DFT results

Q: What does AM05 give for a neutral vacancy on the Si sublattice (site 4 of 7) in Ge₉Si₇ (space group Pmm2) (Ge-rich environment, 32 atoms per supercell) (remark: doubtful: it includes the strain energy of another functional's geometry)?
A: The formation energy E_f is 2.53 eV.

Task: estimate the DFT (PBEsol) result for the (110) surface of Ta8Ni (space group I4/mmm) (20.2 Å film).
Answer: surface energy γ 2.80 J/m^2

Q: What does HSE06 hybrid DFT give for Ba₂Sr₂Ge₂AsSe₇ (space group P1) (middle one of the dopant pairs)?
A: The shortest As···As pair distance d_min is 4.313 angstrom.

Task: estimate the DFT (PBEsol) result for a neutral native O interstitial in LiIrBi₂O₆ (space group R3) (relative to the pure elements, supercell of 30 atoms).
Answer: formation energy E_f 0.88 eV

Task: estimate the vdW-DF3-opt2 result for CdGa₂SiAs₄ (space group I-42m).
Answer: volume 23.8 Å³/atom

Task: estimate the HSEsol result for a (110)-cut slab of Nb₄W₃Mo₄ (≈9-Å-thick layer with the outermost W substituted by Co, indices in the ordered crystal's lattice basis).
Answer: magnetic moment per atom 0.14 μ_B/atom

Task: estimate the r2SCAN+SOC result for Sc₆As₄TeS (space group C2/m).
Answer: density of states N(E) averaged over approximately E_F ± 0.4 eV 0.342 states/eV per atom and ΔE_mix vs. Immm Sc₃As₂S and Immm Sc₃As₂Te 5.928 meV per atom

Task: estimate the WC result for Ag₄AlGa (space group P321) (remark: doubtful: it includes the strain energy of another functional's geometry).
Answer: formation energy from the elements -0.10 eV atom⁻¹

Task: estimate the DFT (PBEsol) result for a neutral vacancy on the As sublattice (site 2 of 4) in In₆PAs₄Sb (space group P3m1) (relative to the pure elements, supercell of 36 atoms) (remark: doubtful).
Answer: formation energy E_f 2.30 eV

Q: What does r2SCAN+rVV10 give for a (0 1 0)-oriented surface of K₂BF₆ (space group Cm) (5.2 Å thick)?
A: The surface energy γ is 0.20 J/m^2.

Task: estimate the N12-SX result for a (1 0 0)-oriented surface of Rb₂HgGeSe₄ (space group I-4) (7.7 Å thick).
Answer: theoretical bandgap energy 2.31 eV

Task: estimate the DFT (PBEsol) result for Pb replacing Sn (site 2 of 2) in CaPd₁₂Sn₃ (space group P4/mmm) (site fraction 1/6).
Answer: density of states N(E) averaged over approximately E_F ± 0.4 eV 0.558 states/eV per atom

Task: estimate the HSE06 hybrid DFT result for Ge replacing As (3-fold site) in Ga₂B₃N₃As₂ (space group Cm) (x_Ge = 25%).
Answer: density of states N(E) averaged over approximately E_F ± 0.4 eV 0.032 states/eV per atom

Q: What does r2SCAN meta-GGA give for a neutral vacancy on the C sublattice (next to 1 Hf and 5 Ti) in HfTi₃C₂Si₂ (space group Pm) (relative to the pure elements, supercell of 32 atoms)?
A: The formation energy E_f is 2.72 eV.

Q: What does DFT-LDA give for the (100) surface of Mg2Zn3S5 (space group I-4m2) (7.7 Å film)?
A: The electron affinity (EA) is 3.42 eV.

Task: estimate the r2SCAN meta-GGA result for a (1 1 0)-oriented surface of In₃Te (space group P4/mmm) (13.9 Å thick).
Answer: mean nearest-neighbour distance 3.252 angstrom, separation of the film's two opposite outermost atomic planes 11.53 angstrom and shortest interatomic contact 3.198 angstrom

Q: What does HSE06+BSE give for SrMg₂O₃ (space group Immm)?
A: The n at 589 nm including e–h interaction is 1.938.

Q: What does r2SCAN meta-GGA give for BaSr3PBr5 (space group Imm2)?
A: The conduction-band effective mass is 0.51 m₀.

Task: estimate the BEEF-vdW result for Se replacing O (site 4 of 4) in MgTi₂O₄ (space group R3m) (site fraction 1/16).
Answer: density of states N(E) averaged over approximately E_F ± 0.4 eV 0.488 states/eV per atom

Q: What does DFT-LDA give for Sn₅Ge₉Si₂ (space group Cm)?
A: The density of states N(E) averaged over approximately E_F ± 0.4 eV is 0.083 states/eV per atom.

Q: What does r2SCAN+SOC give for a (11-20)-oriented surface of Nb₄AlC₂P (space group P-6m2) (7.9 Å thick)?
A: The density of states N(E) averaged over approximately E_F ± 0.2 eV is 0.634 states/eV per atom.

Q: What does PET-OMat-S (machine-learned potential) give for a (1 0 0)-oriented surface of Sr₃Cr₂O₈ (space group C2) (8.6 Å thick)?
A: The surface energy γ is 0.43 J/m^2.

Task: estimate the vdW-DF3-opt2 result for a (0 0 1)-oriented surface of Ba₂SrS₃ (space group Immm) (13.2 Å thick).
Answer: electron affinity (EA) 2.04 eV

In the lab, undoped ZnTiO3 (R-3) shows a band gap of 3.1 eV.
Q: What does vdW-DF-C09 give for Mg substituting for Ti in LiNbO3-type ZnTiO3 (space group R3c) (12.5% Mg) (remark: doubtful: the moment doesn't fit the electron count, so bands are partly filled on this k-mesh)?
A: The theoretical maximum gap around the Fermi energy is 2.835 eV and the theoretical energy gap between occupied and unoccupied states is 0.000 eV.